Task: estimate the r2SCAN+rVV10 result for a free-standing (100) film of 6 cation layers cut from polar orthorhombic (Pca21) ZrO2 (polar axis c, with 4 H2O taken up on each face per 26 Å² cell) (remark: not checked against measurements; the bare film is only metastable; some molecules are loosely bound and turn easily; sensitive to the arrangement of H).
Answer: IP − IP_bare (each from the bulk valence band edge and averaged over both faces) -1.29 eV